PBEsol ΔSCF on r2SCAN+rVV10 geometries predicts that a surface Zr atom (bonded to 6 O, and to C of the adsorbate; 1.4 Å below the adsorbate-free surface's top heavy atom) beside intact adsorbed Ru(EtCp)2 on clean (1̄11) face of ZrO₂ in the monoclinic phase (areal coverage of 0.75 per square nanometer) (remark: its lab check passed, but had no case like this; its calibration, in a metal, may not carry over; less sure for a transition metal in a compound) has a Zr 3d5/2 core-electron binding energy (CEBE) from the adsorbate-free substrate's vacuum level on a scale anchored to one measured line of 186.41 eV.